monoclinic Cr2F8MnZn (C2/m, no. 12) was studied in PBEsol (remark: not the ground state), where its calculated widest gap near the Fermi level equals 0.636 eV and its calculated gap between filled and empty levels equals 0.636 eV.
the cubic F6GaNb (001) surface (Fm-3m, no. 225) (9.0 Å thick layer) was studied in PBEsol, where its surface energy equals 0.02 J/m2.
Within optB88-vdW, a neutral S self-interstitial in trigonal S7TaTeW3 (P3m1, no. 156) (supercell of 36 atoms) (remark: doubtful: the cells may differ in a second way, such as a distortion that only some of them made, so their differences needn't come from the stated change) is found to have a density of states within about 0.4 eV of the Fermi level of 0.232 states/eV per atom.
the cubic Co3Ni (111) surface (Pm-3m, no. 221) (8.0 Å thick layer) was studied in r2SCAN (remark: doubtful), where its spin polarisation near the Fermi level equals -63.85 %.
Within PBEsol, triclinic Ag3Al4AuS2Te6 (P1, no. 1) is found to have a hole mass (harmonic mean over directions) of 0.228 m_e.
The (100) surface of ZnAlNO (Pca21) (8.2 Å film) was studied in HSEsol, where its calculated band gap equals 3.04 eV.
A neutral Nb-on-Ta antisite (site 2 of 2) in trigonal N5NbTa2V2 (P3m1, no. 156) (supercell of 40 atoms) was studied in r2SCAN, where its density of states within about 0.4 eV of the Fermi level equals 0.121 states/eV per atom.
Within HSE06, the monoclinic LuNbO6Sr2 (010) surface (P21/c, no. 14) (11.6 Å thick layer) is found to have an electron affinity of 1.95 eV.
Within r2SCAN+rVV10, the (010) surface of Fe3CoNi6 (P21/m) (4.0 Å film) (remark: doubtful: it includes the strain energy of another functional's geometry) is found to have a surface energy of 2.47 J/m2.
Within PBEsol, a neutral missing In atom (10-fold site) in hexagonal In9Ir2Sr (P6/mmm, no. 191) (supercell of 36 atoms) is found to have a density of states within about 0.4 eV of the Fermi level of 0.292 states/eV per atom.
the rhombohedral Ca2Ga2SrZn2 (11-20) surface (R-3m, no. 166) (4.5 Å thick layer) was studied in r2SCAN, where its work function equals 2.91 eV.
A neutral Ti interstitial in TiNi3Si4 (Pm) (32-atom cell) was studied in PBEsol (remark: doubtful: a label or description may not fit the structure that was computed), where its density of states within about 0.4 eV of the Fermi level equals 0.503 states/eV per atom.